Simulation summary

With HSE06, we obtain for orthorhombic Ti5Pd (100) (Cmmm) (4.4 Å thick film) a work function φ of 4.1 eV. Calculations on substitutional Pb on the Ir site in a sheet of IrSF (sublattice concentration 1/12) with r2SCAN+rVV10 (remark: doubtful) yield a work function φ of 5.5 eV. Calculations on a 2D form of monoclinic VSCl (C2/m) (1L) with LDA (remark: doubtful) yield a work function φ of 5.4 eV. With PBEsol, we obtain for rhombohedral Ca4Ag2InGa (11-20) (R-3m) (10.4 Å thick film) a work function φ of 3.2 eV. With optPBE-vdW, we obtain for a (100)-oriented film of Sc2Pt2Ga (slab thickness of about 8 Å, indexed in the ordered cell, Ga atoms nearest the surface replaced with Al) a work function φ of 4.4 eV. With r²SCAN, we obtain for cubic ZrCu2Ga (110) (Fm-3m) (8.7 Å thick film) a work function φ of 4.5 eV. With PBEsol, we obtain for tetragonal Ca2Ag (100) (I4/mmm) (5.5 Å thick film) a work function φ of 3.2 eV. With r²SCAN, we obtain for the (11-20) surface of Ba2Ga3Si (P-6m2) (4.3 Å film) a work function φ of 2.9 eV. Calculations on Cl substituting for Se (next to 1 Nb and 2 Ti) in a sheet of Nb2TiSe6 (1 in 18) with PBEsol yield a work function φ of 5.2 eV. With PBEsol, we obtain for tetragonal MnIr4 (001) (I4/m) (5.7 Å thick film) (remark: not the ground state) a work function φ of 5.3 eV. Calculations on a (100)-oriented film of YPd2Si2 (~8 Å thick, outermost Pd replaced by Au) with r²SCAN yield a work function φ of 4.4 eV. With mBEEF, we obtain for a (100) film of SrPdAl3 (about 13 Å thick) a work function φ of 4.0 eV. Calculations on a (110)-oriented film of WMoGe4 (~9 Å thick, outermost Mo replaced by Ta) with optB88-vdW yield a work function φ of 4.3 eV. Calculations on tetragonal Y4ScAu5 (110) (P4/mmm) (9.9 Å thick film) with HSE06 yield a work function φ of 3.4 eV. Calculations on a (110)-oriented film of SrLa2 (~8 Å thick, outermost Sr replaced by Eu) with LDA+U+SOC yield a work function φ of 2.9 eV. Calculations on monoclinic Bi3Te2Se2 (110) (C2/m) (8.3 Å thick film) with PBEsol yield a work function φ of 4.4 eV. With HSE06, we obtain for the (10-10) surface of Sc4Au3Sn (R-3m) (5.6 Å film) a work function φ of 3.8 eV. Calculations on the (001) surface of HfW2TiO8 (Immm) (3.4 Å film) with BEEF-vdW yield a work function φ of 4.9 eV. Calculations on monoclinic Zr2NiCu (010) (P21/m) (4.1 Å thick film) with BLYP yield a work function φ of 3.1 eV. With r²SCAN, we obtain for tetragonal Nb3In (110) (P4/mmm) (12.0 Å thick film) a work function φ of 4.6 eV. With PBEsol, we obtain for hexagonal Sr2LaAg6 (10-10) (P6/mmm) (14.2 Å thick film) a work function φ of 3.3 eV. With PBEsol, we obtain for delta-titanium dihydride (111) (Fm-3m) (7.6 Å thick film) a work function φ of 4.3 eV. With HSE06, we obtain for tetragonal FeCo4 (110) (I4/m) (13.2 Å thick film) a work function φ of 3.9 eV. With optPBE-vdW, we obtain for the (010) surface of Sn5HgSe6 (C2/m) (6.3 Å film) a work function φ of 4.5 eV. Calculations on tetragonal YCuSb2 (100) (P4/nmm) (10.6 Å thick film) with PBEsol yield a work function φ of 4.2 eV. With PBEsol, we obtain for orthorhombic MnFe4 (001) (Fmmm) (9.9 Å thick film) a work function φ of 5.0 eV. Calculations on the (110) surface of TiTaCo2 (P4/mmm) (4.0 Å film) with MS0 yield a work function φ of 4.2 eV. Calculations on trigonal MgYPt2Si2 (11-20) (P-3m1) (8.4 Å thick film) with v2-sregTM yield a work function φ of 4.3 eV. With TASK, we obtain for monoclinic PtPdTe2Se2 (010) (P21/c) (13.0 Å thick film) a work function φ of 4.8 eV. With PBEsol, we obtain for tetragonal TaW6 (001) (I4/mmm) (11.1 Å thick film) a work function φ of 4.2 eV. Calculations on hexagonal LaIrGe (11-20) (P63/mmc) (6.4 Å thick film) with HISS yield a work function φ of 3.5 eV. With HSE06, we obtain for a (001)-oriented film of SrMgZn (slab thickness of about 8 Å, indexed in the ordered cell, Sr atoms nearest the surface replaced with Ca) (remark: doubtful) a work function φ of 2.5 eV.